First-principles data

- In₃Ga₂P₂As₃ (space group C2): r²SCAN+D3(BJ)+SOC atomic volume 24.6 Å3/atom
- Na₂AuPO₄ (space group I4̄2m): r²SCAN+D3(BJ)-ATM mh* (harmonic average over directions) 1.609 m_e
- LuBiO3 (space group R-3), at 4 GPa: r2SCAN meta-GGA (remark: without LO-TO splitting) highest phonon wavenumber at q = 0 (without LO–TO splitting) 585 cm^-1
- TiTaMo₂ (space group Fm3̄m): r2SCAN meta-GGA heat of formation -0.10 eV/atom
- hexagonal WC (space group P-6m2), +0.8% uniaxial strain along [0001]: optPBE-vdW lowest q = 0 optical phonon frequency ν_opt (minus sign if imaginary) 541.0 cm^-1
- Ba₄SeTe₃ (space group Pmmm): r2SCAN meta-GGA (remark: doubtful) conduction-band effective mass 0.39 m_e
- chalcopyrite ZnSiN₂, (110) plane strained biaxially by +1%: HISS calculated energy gap 5.31 eV
- K3F2Cl (space group P-3m1): WC conduction-band effective mass 0.52 m_e
- Cu₅In (space group C2/m): r2SCAN meta-GGA calculated energy gap 0.00 eV
- MgBeSi₂P₄ (space group I4̄): HSE06 hybrid DFT (remark: doubtful: it includes the strain energy of another functional's geometry) energy relative to the composition-weighted average of MgSiP₂ and BeSiP₂ in their I4̄2d forms 56.09 meV atom⁻¹
- Al₅P₂As₃ (space group R3m): DFT (PBEsol) static refractive index n(0) averaged over directions 3.000, Δn (ne − no) 0.000
- Na₂NiZnO₄ (space group P2/m): SOGGA electronic DOS in a window of about ±0.2 eV centered on the Fermi energy 0.391 states/eV per atom